DFT results

When Fr3CoCl5 [I4/mcm] is calculated with r2SCAN+U+rVV10, the net magnetic moment is 0.3 μB/atom.
We ran r2SCAN meta-GGA on Hf2PtAl3 [P63/mmc] and found that its volume is 17 Å³/atom.
When C16H28N2NiO10S4 [P-1] is calculated with r2SCAN+rVV10, the electrons per atom (filled shells, N 2p) is 3.3, the band centre from the valence band top (filled shells, N 2p) is -7.94 eV, the electrons per atom (filled shells, H 1s) is 0.6, the band centre from the valence band top (filled shells, H 1s) is -6.44 eV, the electrons per atom (filled shells, Ni 3d) is 8.7 and the band centre from the valence band top (filled shells, Ni 3d) is -1.06 eV.
We ran r2SCAN+U on YFePoO6 [P-31c] and found that its mean Bader charge (Y) is 2.35 e, its mean Bader charge (Fe) is 1.94 e, its mean Bader charge (Po) is 3.02 e and its mean Bader charge (O) is -1.22 e.
We ran r2SCAN meta-GGA on La2Au6Si3 [P-62m] and found that its interband ε2 (0.5 eV) is 80, its interband ε2 (0.75 eV) is 55, its interband ε2 (1 eV) is 34, its interband ε2 (1.25 eV) is 28, its interband ε2 (1.5 eV) is 21 and its interband ε2 (2 eV) is 13.
We ran r2SCAN shifted to the HSE06 gap on Na4EuGe2S6 [C2] and found that its refractive index at 589 nm (perpendicular to the ab plane) is 2.07, its refractive index at 589 nm (along b) is 2.22 and its refractive index at 589 nm (along a) is 2.22.
When SrScZn4 [P6/mmm] is calculated with r2SCAN meta-GGA, the volume is 21 Å³/atom.
We ran r2SCAN meta-GGA on Y2RuPtC [P4/mmm] and found that its states at Fermi level with spin-orbit coupling is 0.44 per eV per atom and its cohesive energy with spin-orbit coupling is 6.08 eV/atom.